## Ga3Se4 (P-43m)
r2SCAN+rVV10 results
stiffness matrix element C<sub>11</sub>: 34.0 GPa
stiffness matrix element C<sub>12</sub>: 32.8 GPa
stiffness matrix element C<sub>44</sub>: 0.1 GPa

## WPt<sub>2</sub>Ag intermetallic (P4/mmm, No. 123)
r2SCAN meta-GGA results
stiffness matrix element C<sub>11</sub>: 398 GPa
stiffness matrix element C<sub>12</sub>: 105 GPa
stiffness matrix element C<sub>13</sub>: 154 GPa
stiffness matrix element C<sub>33</sub>: 286 GPa
stiffness matrix element C<sub>44</sub>: 86.8 GPa
stiffness matrix element C<sub>66</sub>: 68.9 GPa

## monoclinic La6AuTe5 (C2/m)
r2SCAN+rVV10 results
stiffness matrix element C<sub>44</sub>: 43.1 GPa
stiffness matrix element C<sub>55</sub>: 44.7 GPa
stiffness matrix element C<sub>66</sub>: 30.2 GPa
stiffness matrix element C<sub>15</sub>: -20.4 GPa
stiffness matrix element C<sub>25</sub>: 20.5 GPa
stiffness matrix element C<sub>35</sub>: -0.2 GPa

## MgZr<sub>2</sub>Rh<sub>2</sub> intermetallic (P4/mbm, No. 127)
r2SCAN meta-GGA results
stiffness matrix element C<sub>11</sub>: 169 GPa
stiffness matrix element C<sub>12</sub>: 118 GPa
stiffness matrix element C<sub>13</sub>: 112 GPa
stiffness matrix element C<sub>33</sub>: 202 GPa
stiffness matrix element C<sub>44</sub>: 41.2 GPa
stiffness matrix element C<sub>66</sub>: 52.4 GPa

## nickel palladium oxide NiPdO<sub>3</sub> (C2/c, No. 15)
r2SCAN+U results
remark: elastically unstable
stiffness matrix element C<sub>46</sub>: 9.1 GPa

## lanthanum aluminum oxide La<sub>3</sub>Al<sub>2</sub>O<sub>7</sub> (I4/mmm, No. 139)
r2SCAN meta-GGA results
stiffness matrix element C<sub>11</sub>: 312 GPa
stiffness matrix element C<sub>12</sub>: 125 GPa
stiffness matrix element C<sub>13</sub>: 127 GPa
stiffness matrix element C<sub>33</sub>: 318 GPa
stiffness matrix element C<sub>44</sub>: 106 GPa
stiffness matrix element C<sub>66</sub>: 144 GPa

## Y<sub>3</sub>MgAgAu<sub>2</sub>In<sub>2</sub> (Amm2, No. 38)
r2SCAN meta-GGA results
stiffness matrix element C<sub>11</sub>: 103 GPa
stiffness matrix element C<sub>12</sub>: 74.3 GPa
stiffness matrix element C<sub>13</sub>: 63.6 GPa
stiffness matrix element C<sub>22</sub>: 127 GPa
stiffness matrix element C<sub>23</sub>: 52.9 GPa
stiffness matrix element C<sub>33</sub>: 134 GPa

## NbV<sub>4</sub>Ru<sub>5</sub> intermetallic (P4/mmm, No. 123)
r2SCAN meta-GGA results
stiffness matrix element C<sub>11</sub>: 405 GPa
stiffness matrix element C<sub>12</sub>: 170 GPa
stiffness matrix element C<sub>13</sub>: 188 GPa
stiffness matrix element C<sub>33</sub>: 367 GPa
stiffness matrix element C<sub>44</sub>: 91.7 GPa
stiffness matrix element C<sub>66</sub>: 95.2 GPa

## Zr<sub>12</sub>AlSn<sub>3</sub> intermetallic (P4/mmm, No. 123)
r2SCAN meta-GGA results
stiffness matrix element C<sub>11</sub>: 128 GPa
stiffness matrix element C<sub>12</sub>: 92.1 GPa
stiffness matrix element C<sub>13</sub>: 91.9 GPa
stiffness matrix element C<sub>33</sub>: 131 GPa
stiffness matrix element C<sub>44</sub>: 75.8 GPa
stiffness matrix element C<sub>66</sub>: 78.8 GPa

## Sc4BiP2 (Cmcm)
r2SCAN meta-GGA results
stiffness matrix element C<sub>44</sub>: 38.5 GPa
stiffness matrix element C<sub>55</sub>: 52.3 GPa
stiffness matrix element C<sub>66</sub>: 68.1 GPa

## Ca<sub>2</sub>Zn<sub>3</sub>Al<sub>6</sub> intermetallic (P-62m, No. 189)
r2SCAN meta-GGA results
stiffness matrix element C<sub>11</sub>: 138 GPa
stiffness matrix element C<sub>12</sub>: 34.6 GPa
stiffness matrix element C<sub>13</sub>: 30.7 GPa
stiffness matrix element C<sub>33</sub>: 127 GPa
stiffness matrix element C<sub>44</sub>: 36.9 GPa

## Sc<sub>3</sub>WMn<sub>8</sub> intermetallic (P1, No. 1)
r2SCAN meta-GGA results
stiffness matrix element C<sub>45</sub>: 1.7 GPa
stiffness matrix element C<sub>46</sub>: 0.0 GPa
stiffness matrix element C<sub>56</sub>: 3.5 GPa

## monoclinic AlNbO<sub>4</sub>
r2SCAN meta-GGA results
stiffness matrix element C<sub>46</sub>: -11.0 GPa

## C<sub>12</sub>H<sub>8</sub>Cu<sub>2</sub>N<sub>4</sub>S<sub>3</sub> (P2/c, No. 13)
r2SCAN+rVV10 results
stiffness matrix element C<sub>11</sub>: 27.7 GPa
stiffness matrix element C<sub>12</sub>: 6.7 GPa
stiffness matrix element C<sub>13</sub>: 14.2 GPa
stiffness matrix element C<sub>22</sub>: 38.0 GPa
stiffness matrix element C<sub>23</sub>: 10.8 GPa
stiffness matrix element C<sub>33</sub>: 18.1 GPa

## TaMnNi<sub>2</sub> intermetallic (P4/mmm, No. 123)
r2SCAN meta-GGA results
stiffness matrix element C<sub>11</sub>: 267 GPa
stiffness matrix element C<sub>12</sub>: 171 GPa
stiffness matrix element C<sub>13</sub>: 149 GPa
stiffness matrix element C<sub>33</sub>: 350 GPa
stiffness matrix element C<sub>44</sub>: 139 GPa
stiffness matrix element C<sub>66</sub>: 142 GPa

## cobalt platinum oxide CoPt<sub>3</sub>O<sub>8</sub> (R-3m, No. 166)
r2SCAN+rVV10 results
stiffness matrix element C<sub>11</sub>: 376 GPa
stiffness matrix element C<sub>12</sub>: 105 GPa
stiffness matrix element C<sub>13</sub>: 33.0 GPa
stiffness matrix element C<sub>33</sub>: 56.3 GPa
stiffness matrix element C<sub>44</sub>: 15.6 GPa
stiffness matrix element C<sub>14</sub>: 3.5 GPa

## InTeS<sub>2</sub> (R-3m, No. 166)
r2SCAN+rVV10 results
stiffness matrix element C<sub>11</sub>: 69.1 GPa
stiffness matrix element C<sub>12</sub>: 56.9 GPa
stiffness matrix element C<sub>13</sub>: 38.6 GPa
stiffness matrix element C<sub>33</sub>: 221 GPa
stiffness matrix element C<sub>44</sub>: 3.0 GPa
stiffness matrix element C<sub>14</sub>: 2.9 GPa

## Ta<sub>2</sub>Se<sub>8</sub>I (I422, No. 97)
r2SCAN+rVV10 results
stiffness matrix element C<sub>11</sub>: 40.5 GPa
stiffness matrix element C<sub>12</sub>: 19.6 GPa
stiffness matrix element C<sub>13</sub>: 7.1 GPa
stiffness matrix element C<sub>33</sub>: 123 GPa
stiffness matrix element C<sub>44</sub>: 2.4 GPa
stiffness matrix element C<sub>66</sub>: 23.2 GPa
measured: C44 = 1.4 GPa (single crystal, near the Peierls transition temperature range (260 K), ultrasonic)

## YAuAl<sub>2</sub> intermetallic (Cmcm, No. 63)
r2SCAN meta-GGA results
stiffness matrix element C<sub>44</sub>: 53.7 GPa
stiffness matrix element C<sub>55</sub>: 90.3 GPa
stiffness matrix element C<sub>66</sub>: 61.2 GPa

## calcium lanthanum titanium oxide Ca<sub>3</sub>LaTi<sub>4</sub>O<sub>12</sub> (Pm, No. 6)
r2SCAN+U results
stiffness matrix element C<sub>44</sub>: 99.1 GPa
stiffness matrix element C<sub>55</sub>: 97.8 GPa
stiffness matrix element C<sub>66</sub>: 103 GPa
stiffness matrix element C<sub>15</sub>: 0.7 GPa
stiffness matrix element C<sub>25</sub>: 5.2 GPa
stiffness matrix element C<sub>35</sub>: -1.3 GPa

## ZrPdCuZn (F-43m)
r2SCAN meta-GGA results
stiffness matrix element C<sub>11</sub>: 169 GPa
stiffness matrix element C<sub>12</sub>: 132 GPa
stiffness matrix element C<sub>44</sub>: 20.8 GPa

## TlBSe<sub>3</sub> (Cc, No. 9)
r2SCAN meta-GGA results
stiffness matrix element C<sub>11</sub>: 33.9 GPa
stiffness matrix element C<sub>12</sub>: 17.2 GPa
stiffness matrix element C<sub>13</sub>: 14.7 GPa
stiffness matrix element C<sub>22</sub>: 28.4 GPa
stiffness matrix element C<sub>23</sub>: 5.5 GPa
stiffness matrix element C<sub>33</sub>: 74.9 GPa

## TiCrCo<sub>2</sub> intermetallic (P4/mmm, No. 123)
r2SCAN meta-GGA results
stiffness matrix element C<sub>11</sub>: 327 GPa
stiffness matrix element C<sub>12</sub>: 86.1 GPa
stiffness matrix element C<sub>13</sub>: 127 GPa
stiffness matrix element C<sub>33</sub>: 305 GPa
stiffness matrix element C<sub>44</sub>: 128 GPa
stiffness matrix element C<sub>66</sub>: 78.5 GPa

## BaCuSi<sub>2</sub>O<sub>6</sub> (I4/mmm, No. 139)
r2SCAN meta-GGA results
stiffness matrix element C<sub>11</sub>: 235 GPa
stiffness matrix element C<sub>12</sub>: 83.1 GPa
stiffness matrix element C<sub>13</sub>: 35.6 GPa
stiffness matrix element C<sub>33</sub>: 92.3 GPa
stiffness matrix element C<sub>44</sub>: 11.0 GPa
stiffness matrix element C<sub>66</sub>: 51.5 GPa